Calculated properties

formula; symmetry; case; functional; E_f(V_S) at the surface [eV]
BaLu2Hf4S12; Cmcm; -; r2SCAN+rVV10; 4.54
CdI2-type HfS2; -; element: S; r2SCAN+rVV10; 4.37
Al4HfS8; P2/m; element: S, face: (0 0 1); r2SCAN+D4; 3.30